{"compound": "m-hafnium dioxide", "system": "As(O) defect, on O bonded to 3 Hf at 2.08 Å on average, magnetization 0 μB per cell at charge +7 and 1 μB per cell at charge +6", "method": "HSE06", "remark": "it has rearranged away from the named sites; one charge is never the lowest (negative U); an unsure charge correction; such values missed their lab check", "reorganisation energy λ for q = +7, starting at the q = +6 equilibrium geometry [eV]": 2.24, "Huang–Rhys factor on the q = +7 potential energy surface, starting from the q = +6 structure": 71, "effective phonon energy at charge +7, +7/+6 configuration coordinate [meV]": 29, "reorganisation energy λ for q = +6, starting at the q = +7 equilibrium geometry [eV]": 2.27, "Huang–Rhys factor on the q = +6 potential energy surface, starting from the q = +7 structure": 84, "effective phonon energy at charge +6, +7/+6 configuration coordinate [meV]": 25}